{"formula": "InPt2Sr2(1 0 0)", "sg": "C2/c, monoclinic", "case": "thickness t = 9.9 Å", "xc": "DFT-r2SCAN", "avg. NN distance rNN [Å]": 2.838, "height difference between the highest and lowest nuclei in the film [Å]": 8.405, "smallest interatomic separation [Å]": 2.657}
{"formula": "YNbAsO", "sg": "P4/nmm", "case": "(100) surface, 5.9 Å film", "xc": "DFT-r2SCAN", "avg. NN distance rNN [Å]": 2.375, "height difference between the highest and lowest nuclei in the film [Å]": 4.210, "smallest interatomic separation [Å]": 2.146}
{"formula": "Pt4S3Se5", "sg": "Cm, monoclinic", "case": "two-dimensional structure, 2 layers thick", "xc": "HSE06+D3", "avg. NN distance rNN [Å]": 2.429, "thickness t measured between outermost atomic centres [Å]": 8.084, "average spacing between adjacent layers [Å]": 5.363}
{"formula": "Cr3N(11-20)", "sg": "P6322, hexagonal", "case": "thickness t = 6.9 Å", "xc": "DFT-r2SCAN", "avg. NN distance rNN [Å]": 1.887, "height difference between the highest and lowest nuclei in the film [Å]": 5.726, "smallest interatomic separation [Å]": 1.847}
{"formula": "FeTi4(1 0 0)", "sg": "I4/m, tetragonal", "case": "thickness t = 14.1 Å", "xc": "DFT-r2SCAN", "avg. NN distance rNN [Å]": 2.496, "height difference between the highest and lowest nuclei in the film [Å]": 13.17, "smallest interatomic separation [Å]": 2.391}
{"formula": "KCsC2(0 1 0)", "sg": "Pnma, orthorhombic", "case": "thickness t = 11.7 Å", "xc": "DFT-HSE06", "avg. NN distance rNN [Å]": 2.143, "height difference between the highest and lowest nuclei in the film [Å]": 9.008, "smallest interatomic separation [Å]": 1.257}
{"formula": "AlAu4Y5(1 1 0)", "sg": "P4/mmm, tetragonal", "case": "thickness t = 7.5 Å", "xc": "DFT-r2SCAN", "avg. NN distance rNN [Å]": 3.012, "height difference between the highest and lowest nuclei in the film [Å]": 5.246, "smallest interatomic separation [Å]": 2.895}
{"formula": "galena (lead sulfide)", "sg": "Fm-3m, cubic", "case": "(1 1 0) surface, thickness t = 10.4 Å", "xc": "DFT-r2SCAN", "avg. NN distance rNN [Å]": 2.859, "height difference between the highest and lowest nuclei in the film [Å]": 8.229, "smallest interatomic separation [Å]": 2.821}
{"formula": "SnY5Se4(1 0 0)", "sg": "I4/m, tetragonal", "case": "thickness t = 9.2 Å", "xc": "DFT-r2SCAN", "avg. NN distance rNN [Å]": 2.799, "height difference between the highest and lowest nuclei in the film [Å]": 8.431, "smallest interatomic separation [Å]": 2.717}
{"formula": "In2Co(1 0 0)", "sg": "Fddd, orthorhombic", "case": "thickness t = 3.9 Å", "xc": "DFT-r2SCAN", "avg. NN distance rNN [Å]": 2.553, "height difference between the highest and lowest nuclei in the film [Å]": 3.395, "smallest interatomic separation [Å]": 2.417}
{"formula": "Sr2OTe(1 1 0)", "sg": "Cmcm, orthorhombic", "case": "thickness t = 12.2 Å", "xc": "DFT-HSE06", "avg. NN distance rNN [Å]": 2.527, "height difference between the highest and lowest nuclei in the film [Å]": 11.34, "smallest interatomic separation [Å]": 2.217}
{"formula": "ZnRhRuTi(1 1 0)", "sg": "F-43m, cubic", "case": "thickness t = 6.4 Å", "xc": "DFT-r2SCAN", "avg. NN distance rNN [Å]": 2.523, "height difference between the highest and lowest nuclei in the film [Å]": 4.676, "smallest interatomic separation [Å]": 2.491}
{"formula": "Sr2Ba2P2O(1 0 0)", "sg": "I4/mmm, tetragonal", "case": "thickness t = 4.8 Å", "xc": "DFT-r2SCAN", "avg. NN distance rNN [Å]": 2.777, "height difference between the highest and lowest nuclei in the film [Å]": 3.516, "smallest interatomic separation [Å]": 2.403}
{"formula": "CdSn4Se5", "sg": "I4/m", "case": "(100) surface, 14.0 Å film", "xc": "DFT-r2SCAN", "avg. NN distance rNN [Å]": 2.743, "height difference between the highest and lowest nuclei in the film [Å]": 13.16, "smallest interatomic separation [Å]": 2.642}
{"formula": "CoNa3O2(1 0 0)", "sg": "P42/mnm, tetragonal", "case": "thickness t = 9.3 Å", "xc": "DFT-HSE06", "avg. NN distance rNN [Å]": 2.010, "height difference between the highest and lowest nuclei in the film [Å]": 8.903, "smallest interatomic separation [Å]": 1.729}
{"formula": "MoNbS3Se", "sg": "Cm, monoclinic", "case": "two-dimensional structure, 1L nanosheet", "xc": "rVV10", "avg. NN distance rNN [Å]": 2.479, "thickness t measured between outermost atomic centres [Å]": 3.529, "lattice parameter a [Å]": 3.328, "unit-cell edge length b [Å]": 11.53}